Computed values

Crystal & Case & Functional & Remark & Result \\
\hline
α-cristobalite SiO2(101) at a hydroxyl coverage of 4.9 nm⁻² (one OH per silanol Si) & reaction O-GeH3* + H2O → O-GeH2(OH)* + H2 (co-reactant's ligand exchange; following O-H* + Ge2H6 → O-GeH3* + GeH4; the grafted Ge is bonded to one O of the surface; GeH3 = germyl), 1.63 nm² cell & transition-state theory on r2SCAN+rVV10 & this method missed its lab check on barriers & log10 of the pseudo-first-order rate constant (s⁻¹) for reaction of a free site with the gas at 1 Torr and 100 °C -12.6; log10 of the pseudo-first-order rate constant (s⁻¹) for reaction of a free site with the gas at 1 Torr and 200 °C -10.0; log10 of the pseudo-first-order rate constant (s⁻¹) for reaction of a free site with the gas at 1 Torr and 300 °C -8.3; log10 of the pseudo-first-order rate constant (s⁻¹) for reaction of a free site with the gas at 1 Torr and 400 °C -7.1; lg(k/s⁻¹) for passage over the barrier from the adsorbed state at 100 °C -10.9; lg(k/s⁻¹) for passage over the barrier from the adsorbed state at 200 °C -6.5 \\
clean Si(111)-2×2 with adatoms & reaction Si3H8(g) → SiH(SiH3)2* + H* (dissociative adsorption; SiH(SiH3)2 goes to the Si adatom and H to the Si rest atom) at an adatom and the nearest rest atom (bare Si and bare Si), 1.54 nm² cell & transition-state theory on HSE06-D3(BJ)//r2SCAN+rVV10 & r2SCAN+rVV10 missed its lab check on barriers & log10 of the pseudo-first-order rate constant (s⁻¹) for reaction of a free site with the gas at 1 Torr and 400 °C 1.7; log10 of the pseudo-first-order rate constant (s⁻¹) for reaction of a free site with the gas at 1 Torr and 600 °C 1.7; log10 of the pseudo-first-order rate constant (s⁻¹) for reaction of a free site with the gas at 1 Torr and 800 °C 1.7; log10 of the pseudo-first-order rate constant (s⁻¹) for reaction of a free site with the gas at 1 Torr and 1000 °C 1.8; lg(k/s⁻¹) for passage over the barrier from the adsorbed state at 400 °C 8.0; lg(k/s⁻¹) for passage over the barrier from the adsorbed state at 600 °C 8.9 \\
2×2 adatom structure of clean Ge(111) & reaction SiH3CH3(g) → SiH3* + CH3* (dissociative adsorption; SiH3 goes to the Ge rest atom and CH3 to the Ge adatom) at an adatom and the nearest rest atom (bare Ge and bare Ge), 1.66 nm² cell & transition-state theory on rev-vdW-DF2//r2SCAN+rVV10 & r2SCAN+rVV10 missed its lab check on barriers & log10 of the gas-surface reaction rate in s⁻¹ per free site at a reactant gas pressure of 1 Torr and 300 °C -11.2; log10 of the gas-surface reaction rate in s⁻¹ per free site at a reactant gas pressure of 1 Torr and 400 °C -9.3; log10 of the gas-surface reaction rate in s⁻¹ per free site at a reactant gas pressure of 1 Torr and 500 °C -7.9; common logarithm of the rate constant in s⁻¹ for the adsorbed reactant to cross the barrier at 300 °C -3.8; common logarithm of the rate constant in s⁻¹ for the adsorbed reactant to cross the barrier at 400 °C -1.6; common logarithm of the rate constant in s⁻¹ for the adsorbed reactant to cross the barrier at 500 °C 0.0 \\
NH2/NH-terminated β-Si3N4(10-10) (4.5 NH2/nm², 4.5 NH/nm²) & etch step (*N)3Si(OH) + H2O(g) → (*N)2Si(OH)2 + *NH (H2O breaking the Si-N back bond, with a neighbouring group of the surface as the proton's relay), 1.32 nm² cell & transition-state theory on HSE06-D3(BJ)//r2SCAN+rVV10 with a ωB97M-V cluster correction & r2SCAN+rVV10 missed its lab check on barriers & log₁₀[r(1 Torr, 25 °C)/s⁻¹] for reaction from the gas phase (r per free site) -38.4; log₁₀[r(1 Torr, 250 °C)/s⁻¹] for reaction from the gas phase (r per free site) -21.2; log₁₀[r(1 Torr, 600 °C)/s⁻¹] for reaction from the gas phase (r per free site) -12.0; log10 of the rate constant in s⁻¹ for passage from the adsorbed state through the TS at 25 °C -37.1; log10 of the rate constant in s⁻¹ for passage from the adsorbed state through the TS at 250 °C -16.2; log10 of the rate constant in s⁻¹ for passage from the adsorbed state through the TS at 600 °C -5.0 \\
(100) HfF4 & ligand transfer F* + SiCl4 → Cl* + SiFCl3, which hands Cl to a top Hf atom (originally bonded to 6 F; already with 2 Cl in place of as many F), 1.52 nm² cell & transition-state theory on rev-vdW-DF2//r2SCAN+rVV10 & r2SCAN+rVV10 missed its lab check on barriers & log10 of the rate of passing over the activation barrier in s⁻¹ per available site, gas reactant at 1 Torr, 150 °C -14.4; log10 of the rate of passing over the activation barrier in s⁻¹ per available site, gas reactant at 1 Torr, 250 °C -11.6; log10 of the rate of passing over the activation barrier in s⁻¹ per available site, gas reactant at 1 Torr, 350 °C -9.7; lg(k/s⁻¹) at 150 °C, reactant already adsorbed -6.2; lg(k/s⁻¹) at 250 °C, reactant already adsorbed -3.0; lg(k/s⁻¹) at 350 °C, reactant already adsorbed -0.8 \\